trigonal In17Mg4N30Sn4Y5 (P3) by r2SCAN => volumetric mass density 6.04 g/cm3, decomposition energy (negative if stable) 50 meV per atom, cohesive energy per atom 4.22 eV per atom
monoclinic Ga2Li5Mg5 (C2/m) by r2SCAN, from the optical spectrum => Drude plasma frequency 4.81 eV